Computed values

DFT (r2SCAN) run on orthorhombic GdRu2B2 (space group Fddd) finished: phonon contribution to the Helmholtz free energy (T = 50 K) = 56 meV atom⁻¹, phonon contribution to the Helmholtz free energy (T = 100 K) = 54 meV atom⁻¹, phonon contribution to the Helmholtz free energy (T = 200 K) = 40 meV atom⁻¹, phonon contribution to the Helmholtz free energy (T = 298 K) = 18 meV atom⁻¹, phonon contribution to the Helmholtz free energy (T = 600 K) = -88 meV atom⁻¹, phonon contribution to the Helmholtz free energy (T = 1000 K) = -284 meV atom⁻¹
r²SCAN+U+rVV10 run on beta-TiBr3 finished: phonon contribution to the Helmholtz free energy (T = 50 K) = 24 meV atom⁻¹, phonon contribution to the Helmholtz free energy (T = 100 K) = 18 meV atom⁻¹, phonon contribution to the Helmholtz free energy (T = 200 K) = -8 meV atom⁻¹, phonon contribution to the Helmholtz free energy (T = 298 K) = -45 meV atom⁻¹, phonon contribution to the Helmholtz free energy (T = 600 K) = -202 meV atom⁻¹, phonon contribution to the Helmholtz free energy (T = 1000 K) = -470 meV atom⁻¹
DFT (r2SCAN) run on arsenopyrite-type RhP2 (space group P21/c) finished: phonon contribution to the Helmholtz free energy (T = 50 K) = 56 meV atom⁻¹, phonon contribution to the Helmholtz free energy (T = 100 K) = 55 meV atom⁻¹, phonon contribution to the Helmholtz free energy (T = 200 K) = 47 meV atom⁻¹, phonon contribution to the Helmholtz free energy (T = 298 K) = 31 meV atom⁻¹, phonon contribution to the Helmholtz free energy (T = 600 K) = -58 meV atom⁻¹, phonon contribution to the Helmholtz free energy (T = 1000 K) = -232 meV atom⁻¹
DFT (r2SCAN) run on sodalite-type Li4Be3(AsO4)3Cl finished: phonon contribution to the Helmholtz free energy (T = 50 K) = 87 meV atom⁻¹, phonon contribution to the Helmholtz free energy (T = 100 K) = 86 meV atom⁻¹, phonon contribution to the Helmholtz free energy (T = 200 K) = 79 meV atom⁻¹, phonon contribution to the Helmholtz free energy (T = 298 K) = 67 meV atom⁻¹, phonon contribution to the Helmholtz free energy (T = 600 K) = -3 meV atom⁻¹, phonon contribution to the Helmholtz free energy (T = 1000 K) = -148 meV atom⁻¹
DFT (r2SCAN) run on tetragonal Ag2CuInS4 (space group I-4) finished: phonon contribution to the Helmholtz free energy (T = 50 K) = 31 meV atom⁻¹, phonon contribution to the Helmholtz free energy (T = 100 K) = 26 meV atom⁻¹, phonon contribution to the Helmholtz free energy (T = 200 K) = 4 meV atom⁻¹, phonon contribution to the Helmholtz free energy (T = 298 K) = -29 meV atom⁻¹, phonon contribution to the Helmholtz free energy (T = 600 K) = -171 meV atom⁻¹, phonon contribution to the Helmholtz free energy (T = 1000 K) = -419 meV atom⁻¹
DFT (r2SCAN) run on cubic LiAlSi (space group F-43m) finished: phonon contribution to the Helmholtz free energy (T = 50 K) = 55 meV atom⁻¹, phonon contribution to the Helmholtz free energy (T = 100 K) = 54 meV atom⁻¹, phonon contribution to the Helmholtz free energy (T = 200 K) = 46 meV atom⁻¹, phonon contribution to the Helmholtz free energy (T = 298 K) = 30 meV atom⁻¹, phonon contribution to the Helmholtz free energy (T = 600 K) = -59 meV atom⁻¹, phonon contribution to the Helmholtz free energy (T = 1000 K) = -235 meV atom⁻¹
DFT (r2SCAN) run on B2 PdIn finished: phonon contribution to the Helmholtz free energy (T = 50 K) = 18 meV atom⁻¹, phonon contribution to the Helmholtz free energy (T = 100 K) = 11 meV atom⁻¹, phonon contribution to the Helmholtz free energy (T = 200 K) = -19 meV atom⁻¹, phonon contribution to the Helmholtz free energy (T = 298 K) = -60 meV atom⁻¹, phonon contribution to the Helmholtz free energy (T = 600 K) = -230 meV atom⁻¹, phonon contribution to the Helmholtz free energy (T = 1000 K) = -516 meV atom⁻¹
DFT (r2SCAN) run on trigonal ZnO (space group P3m1) finished: phonon contribution to the Helmholtz free energy (T = 50 K) = 59 meV atom⁻¹, phonon contribution to the Helmholtz free energy (T = 100 K) = 57 meV atom⁻¹, phonon contribution to the Helmholtz free energy (T = 200 K) = 46 meV atom⁻¹, phonon contribution to the Helmholtz free energy (T = 298 K) = 27 meV atom⁻¹, phonon contribution to the Helmholtz free energy (T = 600 K) = -68 meV atom⁻¹, phonon contribution to the Helmholtz free energy (T = 1000 K) = -251 meV atom⁻¹